DFT results

crystal & symmetry & case & method & remark & result \\
\hline
VSi2 (vanadium silicide) & P6222 & H interstitial, another low site, H next to 2 V and 2 Si, 1.62 Å from the nearest ideal Si site & DFT (r2SCAN) & not checked against measurements & ΔE without ZPE vs. the lowest-energy r2SCAN site (H next to 2 V and 2 Si) 0.22 eV \\
Ni3Al & Pm-3m & interstitial Cl, another low site, Cl next to 6 Ni, host Ni displaced off the lattice sites, 1.21 Å from the nearest ideal Ni site & RPBE on rescaled r2SCAN geometries & not checked against measurements; run without spin, though r2SCAN would give the crystal moments; the small cell strains the interstitial, raising its energy & energy above the r2SCAN ground-state configuration (Cl coordinated by 6 Ni, ZPE not included) 0.00 eV \\
RhSi (rhodium silicide) & Pnma & H interstitial, another low site, H next to 2 Rh and 2 Si, 1.55 Å from the nearest ideal Rh site & DFT (r2SCAN) & not checked against measurements & ΔE without ZPE vs. the lowest-energy r2SCAN site (H next to 3 Rh and 3 Si) 0.10 eV \\
Pd & Fm-3m & interstitial H, another low site, H next to 6 Pd, 1.96 Å from the nearest ideal Pd site & RPBE on rescaled r2SCAN geometries & not checked against measurements; run without spin, though r2SCAN would give the crystal moments & energy above the r2SCAN ground-state configuration (H coordinated by 4 Pd, ZPE not included) -0.02 eV \\
TiSi (titanium silicide) & Pnma & C interstitial, another low site, C next to 4 Ti and 2 Si, 1.78 Å from the nearest ideal Ti site & DFT (r2SCAN) & not checked against measurements & ΔE without ZPE vs. the lowest-energy r2SCAN site (C next to 2 Si and 4 Ti) 0.01 eV \\
TiSi2 (titanium silicide) & Cmcm & F interstitial, another low site, F next to 1 Si and 2 Ti, 1.18 Å from the nearest ideal Si site & RPBE on rescaled r2SCAN geometries & not checked against measurements & ΔE without ZPE vs. the lowest-energy r2SCAN site (F next to 1 Si and 2 Ti) 0.04 eV \\
intermetallic Mo3Al & Pm-3n & H interstitial, another low site, H next to 3 Mo and 1 Al, 1.70 Å from the nearest ideal Mo site & RPBE on rescaled r2SCAN geometries & not checked against measurements & ΔE without ZPE vs. the lowest-energy r2SCAN site (H next to 3 Mo and 1 Al) 0.17 eV \\
Rh & Fm-3m & I interstitial, another low site, I takes a site of Rh and pushes that atom out, I next to 9 Rh, host Rh displaced off the lattice sites, 0.56 Å from the nearest ideal Rh site & DFT (r2SCAN) & not checked against measurements; the small cell strains the interstitial, raising its energy & energy above the r2SCAN ground-state configuration (I coordinated by 6 Rh, ZPE not included) 0.02 eV \\
TiAlN2 (titanium aluminum nitride) & I41/amd & H interstitial, another low site, H next to 1 N, 1.00 Å from the nearest ideal N site & RPBE on rescaled r2SCAN geometries & not checked against measurements & relative energy (above r2SCAN's most stable site, which has H next to 2 Ti and 4 N and 2 Al; without zero-point energy) 0.10 eV \\
W & Pm-3n & H interstitial, another low site, H next to 4 W, 1.79 Å from the nearest ideal W site & RPBE on rescaled r2SCAN geometries & not checked against measurements & energy above the r2SCAN ground-state configuration (H coordinated by 4 W, ZPE not included) 0.22 eV \\
Mo3Si (molybdenum silicide) & Pm-3n & F interstitial, another low site, F next to 1 Si and 3 Mo, 1.35 Å from the nearest ideal Si site & DFT (r2SCAN) & not checked against measurements & ΔE without ZPE vs. the lowest-energy r2SCAN site (F next to 1 Si and 3 Mo) 0.04 eV \\
intermetallic CuAl2 & I4/mcm & I interstitial, another low site, I takes a site of Al and pushes that atom out, I next to 4 Cu and 12 Al, host Al displaced off the lattice sites, 0.18 Å from the nearest ideal Al site & RPBE on rescaled r2SCAN geometries & not checked against measurements; the small cell strains the interstitial, raising its energy & relative energy (above r2SCAN's most stable site, which has I next to 8 Al and 4 Cu, host Al displaced off the lattice sites; without zero-point energy) -0.11 eV \\
intermetallic AuAl2 & Fm-3m & Cl interstitial, another low site, Cl next to 2 Al and 2 Au, host Al displaced off the lattice sites, 1.67 Å from the nearest ideal Al site & DFT (r2SCAN) & not checked against measurements & ΔE without ZPE vs. the lowest-energy r2SCAN site (Cl next to 4 Al and 1 Au, host Au off-lattice) 0.22 eV \\
Ta2AlC (tantalum aluminum carbide) & P63/mmc & H interstitial, another low site, H next to 3 Ta and 3 Al and 1 C, 2.09 Å from the nearest ideal Ta site & PBEsol on rescaled r2SCAN geometries & not checked against measurements & ΔE without ZPE vs. the lowest-energy r2SCAN site (H next to 3 Al and 2 Ta) -0.05 eV \\
Ta2N (tantalum nitride) & P-31m & Cl interstitial, another low site, Cl next to 6 Ta and 8 N, 2.16 Å from the nearest ideal Ta site & DFT (r2SCAN) & not checked against measurements; the lowest interstitial has a host atom off its site, which may take a high barrier to reach & ΔE without ZPE vs. the lowest-energy r2SCAN site (Cl next to 6 Ta and 1 N, host N off-lattice) 0.03 eV \\
Ti2AlN (titanium aluminum nitride) & P63/mmc & H interstitial, another low site, H next to 3 Al and 2 Ti, 1.72 Å from the nearest ideal Al site & DFT (r2SCAN) & not checked against measurements & ΔE without ZPE vs. the lowest-energy r2SCAN site (H next to 1 Al and 3 Ti) 0.15 eV \\
TiN (titanium nitride) & Fm-3m & Ar interstitial, another low site, Ar takes a site of N and pushes that atom out, Ar next to 4 N and 6 Ti, host N displaced off the lattice sites, 0.55 Å from the nearest ideal N site & PBEsol on rescaled r2SCAN geometries & not checked against measurements; the small cell strains the interstitial, raising its energy & relative energy (above r2SCAN's most stable site, which has Ar next to 6 N and 6 Ti, host N displaced off the lattice sites; without zero-point energy) 0.24 eV \\
intermetallic NiAl & Pm-3m & N interstitial, another low site, N next to 2 Al and 4 Ni, 1.43 Å from the nearest ideal Al site & RPBE on rescaled r2SCAN geometries & not checked against measurements & ΔE without ZPE vs. the lowest-energy r2SCAN site (N next to 2 Ni and 4 Al) 0.07 eV \\
Pt & Fm-3m & H interstitial, another low site, H next to 3 Pt, 1.71 Å from the nearest ideal Pt site & RPBE on rescaled r2SCAN geometries & not checked against measurements; run without spin, though r2SCAN would give the crystal moments & energy above the r2SCAN ground-state configuration (H coordinated by 4 Pt, ZPE not included) 0.04 eV \\
CoSi & P213 & interstitial C, another low site, C next to 3 Co and 3 Si, 1.77 Å from the nearest ideal Si site & r2SCAN+rVV10 on rescaled r2SCAN geometries & not checked against measurements & ΔE without ZPE vs. the lowest-energy r2SCAN site (C next to 2 Si and 3 Co) 0.05 eV \\
TaN (tantalum nitride) & P-6m2 & B interstitial, another low site, B next to 3 N, 1.70 Å from the nearest ideal N site & PBEsol on rescaled r2SCAN geometries & not checked against measurements & relative energy (above r2SCAN's most stable site, which has B next to 1 N, host N displaced off the lattice sites; without zero-point energy) -0.41 eV \\
Cu & Fm-3m & P interstitial, another low site, P next to 7 Cu, 1.56 Å from the nearest ideal Cu site & r2SCAN+rVV10 on rescaled r2SCAN geometries & not checked against measurements & relative energy (above r2SCAN's most stable site, which has P next to 6 Cu, host Cu displaced off the lattice sites; without zero-point energy) 0.05 eV \\
IrSi (iridium silicide) & Pnma & H interstitial, another low site, H next to 3 Ir and 2 Si, 1.75 Å from the nearest ideal Ir site & DFT (r2SCAN) & not checked against measurements & ΔE without ZPE vs. the lowest-energy r2SCAN site (H next to 2 Ir and 2 Si) 0.03 eV \\
intermetallic Al3Sc & Pm-3m & F interstitial, another low site, F next to 2 Al, 1.48 Å from the nearest ideal Al site & DFT (r2SCAN) & not checked against measurements & ΔE without ZPE vs. the lowest-energy r2SCAN site (F next to 3 Al and 1 Sc) 0.10 eV \\